Simulation summary

Crystal	Symmetry	System	Functional	Remark	Result
Ti2VSi2Ge	Cmmm	(100) surface, 10.6 Å film	r2SCAN+rVV10	-	density of states within about 0.2 eV of the Fermi level 0.590 states/eV per atom
Rh4Al	I4/m	(1 1 0) facet, 8.4 Å thick	HISS	-	density of states within about 0.2 eV of the Fermi level 0.528 states/eV per atom
Hf2Ni4ZnGa	-	(10-10) film, about 10 Å thick, with Pt for the outermost Ni	DFT-HSE06	doubtful	density of states within about 0.2 eV of the Fermi level 0.321 states/eV per atom
Pd2NiTe2	Ibam	-	r2SCAN+rVV10	-	density of states within about 0.2 eV of the Fermi level 0.585 states/eV per atom
W4Mo3	R3m	-	optPBE-vdW	-	density of states within about 0.2 eV of the Fermi level 0.527 states/eV per atom
MgSc2Pt2	P4/mbm	(1 0 0) facet, 14.9 Å thick	DFT-HSE06	doubtful	density of states within about 0.2 eV of the Fermi level 0.525 states/eV per atom
Ca3MgIn4	P4/mmm	-	DFT-HSE06	-	density of states within about 0.2 eV of the Fermi level 0.306 states/eV per atom
Mn3Fe5	R-3m	(11-20) facet, 3.6 Å thick	DFT-PBEsol	not the ground state; doubtful	density of states within about 0.2 eV of the Fermi level 2.134 states/eV per atom
Mg2CuNiGe2	-	(010) film, about 12 Å thick ({001} on the underlying tetragonal axes), with Cd for the outermost Mg	DFT-r2SCAN	-	density of states within about 0.2 eV of the Fermi level 0.511 states/eV per atom
MnGeSe4	P2/m	freestanding sheet, 2 ML	rVV10	-	density of states within about 0.2 eV of the Fermi level 0.320 states/eV per atom; spin polarisation near the Fermi level -13.60 %; largest spin moment on one atom 2.770 μB
ScRhCoSi2	I-4m2	(100) surface, 3.8 Å film	DFT-PBEsol	-	density of states within about 0.2 eV of the Fermi level 0.875 states/eV per atom
VMo	Fd-3m	(110) surface, 12.9 Å film	DFT-r2SCAN	-	density of states within about 0.2 eV of the Fermi level 0.951 states/eV per atom
MoPt4	I4/m	(1 0 0) facet, 12.4 Å thick	HISS	-	density of states within about 0.2 eV of the Fermi level 0.474 states/eV per atom
VMo3	Immm	(0 1 0) facet, 4.4 Å thick	DFT-r2SCAN	-	density of states within about 0.2 eV of the Fermi level 1.279 states/eV per atom
Ca3PtGa3Sn2	P-62m	-	DFT-PBEsol	-	density of states within about 0.2 eV of the Fermi level 0.299 states/eV per atom; shear modulus (Hill average) 35.65 GPa; Young's modulus (Hill average) 89.45 GPa; elastic constant C11 91.22 GPa; elastic constant C12 41.57 GPa; elastic constant C13 42.39 GPa
MgSc2Hf	R-3m	(10-10) facet, 4.6 Å thick	DFT (LDA)	-	density of states within about 0.2 eV of the Fermi level 1.797 states/eV per atom
YMn6Ge6	P6/mmm	(10-11) facet, 3.9 Å thick	DFT-r2SCAN	-	density of states within about 0.2 eV of the Fermi level 0.489 states/eV per atom; spin polarisation near the Fermi level 22.73 %; largest spin moment on one atom 4.086 μB
Co2PtAl3	P4/mmm	(1 0 1) facet, 10.7 Å thick	DFT-PBEsol	-	density of states within about 0.2 eV of the Fermi level 0.546 states/eV per atom
Ti2TaNi2Al5	P4/mbm	(101) surface, 5.3 Å film	DFT-PBEsol	-	density of states within about 0.2 eV of the Fermi level 0.744 states/eV per atom
Nb5Te	Cmmm	(0 1 0) facet, 6.9 Å thick	DFT-r2SCAN	-	density of states within about 0.2 eV of the Fermi level 1.061 states/eV per atom
CaAg3In	I4mm	(100) surface, 6.2 Å film	DFT-HSE06	-	density of states within about 0.2 eV of the Fermi level 0.470 states/eV per atom
Ni3AgSn3	Cm	(0 1 0) facet, 6.1 Å thick	DFT-HSE06	-	density of states within about 0.2 eV of the Fermi level 0.370 states/eV per atom
Pd2Au3Sn2	C2/m	(100) surface, 9.2 Å film	DFT-PBEsol	doubtful	density of states within about 0.2 eV of the Fermi level 0.289 states/eV per atom
CoGa2	Cmcm	(001) surface, 12.1 Å film	DFT-PBEsol	-	density of states within about 0.2 eV of the Fermi level 0.564 states/eV per atom